First-principles data

## titanium(IV) carbonate (P21/c)
r2SCAN results
volumetric mass density: 2.67 g/cm3
decomposition energy (negative if stable): 47 meV/atom
cohesive energy Ec: 6.08 eV/atom

## CsCl-type ZrRu
r2SCAN results
volumetric mass density: 9.22 g/cm3
cohesive energy Ec: 6.71 eV/atom
total DOS at the Fermi energy: 0.234 per eV per atom

## La2NiZn (P21/m)
r2SCAN results
volumetric mass density: 6.57 g/cm3
decomposition energy (negative if stable): 19 meV/atom
cohesive energy Ec: 3.78 eV/atom
total DOS at the Fermi energy: 0.69 per eV per atom

## Cd3SeS2 (Fdd2)
r2SCAN results
volumetric mass density: 5.02 g/cm3
decomposition energy (negative if stable): 5 meV/atom
cohesive energy Ec: 2.73 eV/atom

## InGe2SbTe5 (P3m1)
r2SCAN+rVV10 results
volumetric mass density: 6.31 g/cm3
decomposition energy (negative if stable): 49 meV/atom
cohesive energy Ec: 3.02 eV/atom
total DOS at the Fermi energy: 0.33 per eV per atom
experiment: InGe2SbTe5 (trigonal, P-3m1): density = 6.4356 g/cm³ (X-ray density from lattice parameters)

## PtCd2In (P63/mmc)
r2SCAN+rVV10 results
volumetric mass density: 11.10 g/cm3
decomposition energy (negative if stable): 10 meV/atom
cohesive energy Ec: 3.22 eV/atom
total DOS at the Fermi energy: 0.24 per eV per atom

## TaNb8 (I4/mmm)
r2SCAN results
volumetric mass density: 9.46 g/cm3
decomposition energy (negative if stable): 0 meV/atom
cohesive energy Ec: 6.57 eV/atom
total DOS at the Fermi energy: 1.38 per eV per atom

## Y2MnCo2 (Immm)
r2SCAN results
volumetric mass density: 6.18 g/cm3
decomposition energy (negative if stable): 59 meV/atom
cohesive energy Ec: 4.26 eV/atom
total DOS at the Fermi energy: 0.50 per eV per atom

## Zr4AlSi (I422)
r2SCAN results
volumetric mass density: 5.76 g/cm3
decomposition energy (negative if stable): 17 meV/atom
cohesive energy Ec: 5.77 eV/atom
total DOS at the Fermi energy: 0.75 per eV per atom

## indium vanadate (I-4)
r2SCAN+rVV10 results
volumetric mass density: 3.06 g/cm3
decomposition energy (negative if stable): 215 meV/atom
cohesive energy Ec: 5.26 eV/atom
experiment: InVO4 (phase not stated): density = 4.61 g/cm³ (crystalline phase)

## Ni2SnP (Pnma)
r2SCAN results
volumetric mass density: 7.65 g/cm3
decomposition energy (negative if stable): -2 meV/atom
cohesive energy Ec: 4.38 eV/atom
total DOS at the Fermi energy: 0.30 per eV per atom

## CaRu6P4 (P-6m2)
r2SCAN results
volumetric mass density: 8.36 g/cm3
decomposition energy (negative if stable): 22 meV/atom
cohesive energy Ec: 5.57 eV/atom
total DOS at the Fermi energy: 0.40 per eV per atom

## InTaF6 (Fm-3m)
r2SCAN+rVV10 results
volumetric mass density: 3.38 g/cm3
decomposition energy (negative if stable): 64 meV/atom
cohesive energy Ec: 5.08 eV/atom

## HoGa (Pm-3m)
r2SCAN results
volumetric mass density: 8.85 g/cm3
decomposition energy (negative if stable): 102 meV/atom
total DOS at the Fermi energy: 0.39 per eV per atom

## Co16Si15P (Fm-3m)
r2SCAN results
volumetric mass density: 6.83 g/cm3
decomposition energy (negative if stable): 194 meV/atom
cohesive energy Ec: 4.95 eV/atom
total DOS at the Fermi energy: 0.21 per eV per atom

## hcp scandium
r2SCAN results
volumetric mass density: 2.99 g/cm3
decomposition energy (negative if stable): 0 meV/atom
cohesive energy Ec: 4.02 eV/atom
total DOS at the Fermi energy: 0.84 per eV per atom
experiment: density = 2.989 g/cm³ (hexagonal), cohesive energy = 377.8 kJ/mol (enthalpy of atomisation)